DFT results

When the RuAl(110) surface carrying 12.0 adsorbed hydrogen atoms per nm², with no adsorbates beforehand (surface unit cell of 1.00 nm²) is calculated with r2SCAN+rVV10 (remark: from a provisional projection; r2SCAN+rVV10's magnetism here may be an artefact), the initial-state average ICOHP of the back bonds to Ru left unbroken, for surface Al that gains 1 added H neighbors is -1.89 eV and the mean ICOHP per intact Al–Ru back bond in the modified surface, surface Al carrying 1 added H is -1.74 eV.

When initially bare Ru(0001), after adsorbing 1.3 S per nm² (0.76 nm² cell) is calculated with r2SCAN+rVV10 (remark: from a provisional projection), the initial mean ICOHP of intact Ru–Ru backbonds, surface Ru later bonded to 1 added S is -1.57 eV and the final-state average ICOHP of the unbroken back bonds to Ru of surface Ru atoms having 1 added S neighbors is -1.41 eV.